α-cristobalite SiO2(101) surface with 4.9 single silanol groups/nm², reaction O-TaCl4* + H → O-TaCl3* + HCl (ligand's removal by a hydrogen atom; following O-H* + TaCl5 → O-TaCl4* + HCl; the grafted Ta is bonded to one O and one OH of the surface), 1.63 nm² supercell by HSE06-D3(BJ)//r2SCAN+rVV10 → calculated thin-slab band gap including surface states before the reaction 4.24 eV, highest occupied orbital energy E_HOMO of the unreacted slab (vacuum level at zero) -8.59 eV, vacuum-aligned lowest empty level of the slab before the surface reaction -4.35 eV, calculated thin-slab band gap with surface states for the activated complex 2.73 eV, calculated thin-slab band gap including surface states after the reaction and removal of any gaseous product 2.21 eV, highest occupied orbital energy E_HOMO of the reacted slab (vacuum level at zero, any gaseous product desorbed) -5.36 eV
H-terminated Si(110) (one H per surface Si atom), etch step (*Si)(*SiH)SiF2 + HCl(g) → (*Si)SiClF2 + *SiH2 (HCl breaking the Si-Si chain bond; once the site has reacted with 1 HF), 1.25 nm² surface cell by HSE06-D3(BJ)//r2SCAN+rVV10 (remark: its k-points omit Γ, so the gap may be too wide) → calculated band gap of the thin slab before the reaction step, including surface states 2.49 eV, slab valence band maximum (VBM) including surface states, relative to vacuum, before reaction -5.75 eV, LUMO level of the slab before the etch step (E_vac = 0) -3.26 eV, calculated electronic band gap of the thin slab in the transition structure, with surface states included 2.38 eV, calculated gap between the highest occupied and lowest unoccupied levels of the thin slab with adsorbed products, including surface states 2.34 eV